First-principles data

MgAg2In (110) surface (Fm-3m, No. 225) / DFT (r2SCAN) / work function 4.29 eV
ordered NiGe0.75Si0.25 (011) surface (P21/m, No. 11), spin-paired calculation / DFT (r2SCAN) / surface energy 1.58 J/m2
Sc3InS6 (R3, No. 146) / r2SCAN+rVV10 / density 3.45 g/cm³ / energy above competing phases 41 meV/atom / cohesive energy 5.19 eV/atom
V2MoOs (Fm-3m) / G0W0 from r2SCAN / lifetime of electrons at 2 eV by G0W0 7.6 fs / inelastic mean free path of electrons at 2 eV by G0W0 2.09 nm / inelastic mean free path of electrons at 5 eV by G0W0 1.4 nm / lifetime of holes at 2 eV by G0W0 11.1 fs / inelastic mean free path of holes at 2 eV by G0W0 4.7 nm